{"formula": "Ta2NbW2Re4", "sg": "I4/mmm", "case": "(109) surface", "xc": "DFT-r2SCAN", "surface energy σ [J/m²]": 3.18}
{"formula": "Zn23N16", "sg": "P1, No. 1", "case": "(01-1)-oriented surface", "xc": "DFT-r2SCAN", "surface energy σ [J/m²]": 1.01}